Computed values

ωB97X-D3(BJ) run on gas-phase reaction SiCl3(CH2CH2CH3) + Si(NH2)(OSiH3)3 → Si(OSiH3)3(NHSiCl2(CH2CH2CH3)) + HCl, second reactant: a molecular model of an amino group on oxide; surface modeled: silicon oxynitride finished: entropy of activation at 298 K with respect to the free reactants (singlet channel, 1 bar standard state) = -243.8 J/(mol K), vibrational zero-point component of Δ‡H on the singlet PES referenced to the separated reactants = 14.0 kJ/mol
ωB97X-D3(BJ) run on the gas-phase protolysis WCl6 + HN(CH3)2 → W(N(CH3)2)Cl5 + HCl finished: entropy of activation at 298 K with respect to the free reactants (singlet channel, 1 bar standard state) = -171.9 J/(mol K), vibrational zero-point component of Δ‡H on the singlet PES referenced to the separated reactants = 1.1 kJ/mol